Simulation summary

1. amorphous InGaZnO4 of low density (5.24 g/cm³), O atom (bonded to 2 Ga and 1 Zn; 3.81 Å from the defect) at an O vacancy (charge +2; the missing O was bonded to 1 In, 1 Ga and 1 Zn; nearest metals In at 2.5 Å, Zn at 2.7 Å, Ga at 2.8 Å, Zn at 3.0 Å and In at 3.1 Å): DFT (r2SCAN) (remark: such values missed their lab check; a learned potential made the glass) ¹⁷O C_Q 4.81 MHz, electric-field-gradient (EFG) asymmetry η 0.45